DFT results

Calculations on a (010)-oriented monoclinic B<sub>3</sub>PAsSb surface (Cm) (5.1 Å film) with MS1 yield a work function of 5.56 eV.

Calculations on the (010) surface of orthorhombic TaW<sub>3</sub> intermetallic (Immm) (4.5 Å film) with rMS-RPBEl yield a density of states within about 0.2 eV of the Fermi level of 1.172 states/eV per atom.

With DFT (PBEsol), we obtain for the (11-20) surface of rhombohedral IrCo<sub>2</sub>AgAl<sub>4</sub> intermetallic (R-3m) (4.2 Å film) a surface energy of 1.79 J/m².

With DFT (PBEsol), we obtain for Cd substituting for Pd in PdTe2 (P-3m1) (11.1% Cd) a density of states within about 0.4 eV of the Fermi level of 0.499 states/eV per atom.

With r2SCAN meta-GGA, we obtain for a (001)-oriented film of Ba<sub>2</sub>CoN<sub>2</sub> (barium cobalt nitride) (about 13 Å thick (on the ordered crystal's own axes)) a net magnetic moment of 0.59 μB per atom.

Calculations on B<sub>i</sub> (q = 0) in rhombohedral Ba<sub>2</sub>Pd<sub>6</sub>GeAs (R-3m) (30-atom cell) with DFT (PBEsol) yield a density of states within about 0.4 eV of the Fermi level of 0.384 states/eV per atom.

With WC, we obtain for tetragonal SrAu<sub>2</sub>ZnGa intermetallic (I-4m2) a density of states within about 0.4 eV of the Fermi level of 0.460 states/eV per atom.

With EAM (force field), we obtain for Co8Au (I4/mmm) a volume of 11.8 Å³ per atom.

Calculations on monoclinic Ru<sub>8</sub>Si (ruthenium silicide) (C2/m) with DFT (PBEsol) (remark: doubtful: it relaxed to a cell whose proportions differ from the given one's by over 8%) yield a density of states within about 0.4 eV of the Fermi level of 0.941 states/eV per atom.

Calculations on monoclinic Ti<sub>2</sub>Nb<sub>4</sub>Mo<sub>8</sub>AlAg (C2/m) with HSE06 hybrid DFT (remark: doubtful: the average over energy may be far from the value at the Fermi level itself, and can even change the other way) yield a density of states within about 0.4 eV of the Fermi level of 0.740 states/eV per atom.

With PET-OMat-S (machine-learned potential), we obtain for MgCu3Zn2 (P63/mmc) an elastic constant C44 of 29.34 GPa, a Poisson's ratio (Hill average) of 0.322, a longitudinal speed of sound in a polycrystal of 4.456 km/s, a transverse speed of sound in a polycrystal of 2.284 km/s and an elastic Debye temperature of 315.6 K.

With HSE12s, we obtain for v<sub>Pa</sub> (q = 0) in tetragonal protactinium diphosphide (P4/nmm) (24-atom cell) a density of states within about 0.4 eV of the Fermi level of 0.319 states/eV per atom.